First-principles data

Na3Mn2ZrSe6 in C2/m
functional: r2SCAN meta-GGA
Drude plasma energy ħΩ_p: 1.10 eV
r.m.s. Fermi speed: 2.09 ×10⁵ m/s
ρ0λ product: 90.0 ×10⁻¹⁶ Ω m²
min. plasma freq.: 0.65 eV
largest intraband plasma frequency: 1.49 eV
electrical resistivity times electron mean free path (ρ·λ) for transport along the best axis: 53.5 ×10⁻¹⁶ Ω m²

Sc3Mg2Zr2 in Cmmm
functional: r2SCAN meta-GGA
Drude plasma energy ħΩ_p: 2.49 eV
r.m.s. Fermi speed: 2.83 ×10⁵ m/s
ρ0λ product: 24.5 ×10⁻¹⁶ Ω m²
min. plasma freq.: 2.10 eV
largest intraband plasma frequency: 2.67 eV
electrical resistivity times electron mean free path (ρ·λ) for transport along the best axis: 21.1 ×10⁻¹⁶ Ω m²

La11Co4Ga9 in Cmmm
functional: r2SCAN meta-GGA
Drude plasma energy ħΩ_p: 2.32 eV
r.m.s. Fermi speed: 2.73 ×10⁵ m/s
ρ0λ product: 27.3 ×10⁻¹⁶ Ω m²
min. plasma freq.: 1.51 eV
largest intraband plasma frequency: 3.22 eV
electrical resistivity times electron mean free path (ρ·λ) for transport along the best axis: 15.5 ×10⁻¹⁶ Ω m²

La2ScAlO in P4/mmm
functional: r2SCAN meta-GGA
Drude plasma energy ħΩ_p: 2.61 eV
r.m.s. Fermi speed: 2.36 ×10⁵ m/s
ρ0λ product: 20.8 ×10⁻¹⁶ Ω m²
min. plasma freq.: 2.36 eV
largest intraband plasma frequency: 3.04 eV
electrical resistivity times electron mean free path (ρ·λ) for transport along the best axis: 17.6 ×10⁻¹⁶ Ω m²

Y8GeTe4Se3 in R-3m
functional: r2SCAN+rVV10
Drude plasma energy ħΩ_p: 3.16 eV
r.m.s. Fermi speed: 5.10 ×10⁵ m/s
ρ0λ product: 27.2 ×10⁻¹⁶ Ω m²
min. plasma freq.: 2.42 eV
largest intraband plasma frequency: 3.47 eV
electrical resistivity times electron mean free path (ρ·λ) for transport along the best axis: 23.0 ×10⁻¹⁶ Ω m²

ScAgZnGa in F-43m
functional: r2SCAN meta-GGA
Drude plasma energy ħΩ_p: 5.14 eV
r.m.s. Fermi speed: 6.91 ×10⁵ m/s
ρ0λ product: 13.2 ×10⁻¹⁶ Ω m²

MgZrPd2Ga2 in P-3m1
functional: r2SCAN meta-GGA
Drude plasma energy ħΩ_p: 5.54 eV
r.m.s. Fermi speed: 6.14 ×10⁵ m/s
ρ0λ product: 10.3 ×10⁻¹⁶ Ω m²
min. plasma freq.: 5.25 eV
largest intraband plasma frequency: 6.07 eV
electrical resistivity times electron mean free path (ρ·λ) for transport along the best axis: 8.58 ×10⁻¹⁶ Ω m²

Zr2IrZn in Amm2
functional: r2SCAN meta-GGA
Drude plasma energy ħΩ_p: 2.79 eV
r.m.s. Fermi speed: 3.08 ×10⁵ m/s
ρ0λ product: 21.2 ×10⁻¹⁶ Ω m²
min. plasma freq.: 1.71 eV
largest intraband plasma frequency: 3.75 eV
electrical resistivity times electron mean free path (ρ·λ) for transport along the best axis: 12.8 ×10⁻¹⁶ Ω m²

Ca2RhBi2 in C2/m
functional: r2SCAN+rVV10
Drude plasma energy ħΩ_p: 2.82 eV
r.m.s. Fermi speed: 3.66 ×10⁵ m/s
ρ0λ product: 25.6 ×10⁻¹⁶ Ω m²
min. plasma freq.: 2.39 eV
largest intraband plasma frequency: 3.35 eV
electrical resistivity times electron mean free path (ρ·λ) for transport along the best axis: 20.9 ×10⁻¹⁶ Ω m²

YCoGa4 in Pmma
functional: r2SCAN meta-GGA
Drude plasma energy ħΩ_p: 2.36 eV
r.m.s. Fermi speed: 3.67 ×10⁵ m/s
ρ0λ product: 38.6 ×10⁻¹⁶ Ω m²
min. plasma freq.: 2.27 eV
largest intraband plasma frequency: 2.47 eV
electrical resistivity times electron mean free path (ρ·λ) for transport along the best axis: 31.3 ×10⁻¹⁶ Ω m²

Cr3Nb6O11 in P-3m1
functional: r2SCAN+U
Drude plasma energy ħΩ_p: 1.10 eV
r.m.s. Fermi speed: 1.51 ×10⁵ m/s
ρ0λ product: 71.0 ×10⁻¹⁶ Ω m²
min. plasma freq.: 0.74 eV
largest intraband plasma frequency: 1.24 eV
electrical resistivity times electron mean free path (ρ·λ) for transport along the best axis: 58.9 ×10⁻¹⁶ Ω m²

HfRu6Al5 in Immm
functional: r2SCAN meta-GGA
Drude plasma energy ħΩ_p: 4.47 eV
r.m.s. Fermi speed: 3.66 ×10⁵ m/s
ρ0λ product: 10.2 ×10⁻¹⁶ Ω m²
min. plasma freq.: 3.90 eV
largest intraband plasma frequency: 4.85 eV
electrical resistivity times electron mean free path (ρ·λ) for transport along the best axis: 9.25 ×10⁻¹⁶ Ω m²

ScTi2PtN in I4/mcm
functional: r2SCAN meta-GGA
Drude plasma energy ħΩ_p: 2.39 eV
r.m.s. Fermi speed: 3.37 ×10⁵ m/s
ρ0λ product: 30.3 ×10⁻¹⁶ Ω m²
min. plasma freq.: 2.08 eV
largest intraband plasma frequency: 2.91 eV
electrical resistivity times electron mean free path (ρ·λ) for transport along the best axis: 21.9 ×10⁻¹⁶ Ω m²

Ti3Fe2Ni in P4/mmm
functional: r2SCAN meta-GGA
Drude plasma energy ħΩ_p: 4.59 eV
r.m.s. Fermi speed: 4.18 ×10⁵ m/s
ρ0λ product: 10.3 ×10⁻¹⁶ Ω m²
min. plasma freq.: 4.30 eV
largest intraband plasma frequency: 4.73 eV
electrical resistivity times electron mean free path (ρ·λ) for transport along the best axis: 9.45 ×10⁻¹⁶ Ω m²

FeNi3P2 in Ibam
functional: r2SCAN meta-GGA
Drude plasma energy ħΩ_p: 2.31 eV
r.m.s. Fermi speed: 3.12 ×10⁵ m/s
ρ0λ product: 32.1 ×10⁻¹⁶ Ω m²
min. plasma freq.: 1.92 eV
largest intraband plasma frequency: 2.67 eV
electrical resistivity times electron mean free path (ρ·λ) for transport along the best axis: 24.8 ×10⁻¹⁶ Ω m²

YSc4Al5 in P4/mmm
functional: r2SCAN meta-GGA
Drude plasma energy ħΩ_p: 3.26 eV
r.m.s. Fermi speed: 4.61 ×10⁵ m/s
ρ0λ product: 22.7 ×10⁻¹⁶ Ω m²
min. plasma freq.: 2.91 eV
largest intraband plasma frequency: 3.42 eV
electrical resistivity times electron mean free path (ρ·λ) for transport along the best axis: 21.0 ×10⁻¹⁶ Ω m²